Computed values

## gallium phosphide (F-43m), under uniaxial tension along [111], all other stress components relaxed
DFT-r2SCAN results
distance between the Ga-P neighbours that the load stretches most (at 0% tensile strain): 2.361 Å
distance between the Ga-P neighbours that the load stretches most (at 1% tensile strain): 2.375 Å
distance between the Ga-P neighbours that the load stretches most (at 2.5% tensile strain): 2.398 Å
distance between the Ga-P neighbours that the load stretches most (at 5% tensile strain): 2.442 Å
distance between the Ga-P neighbours that the load stretches most (at 7.5% tensile strain): 2.492 Å
distance between the Ga-P neighbours that the load stretches most (at 10% tensile strain): 2.551 Å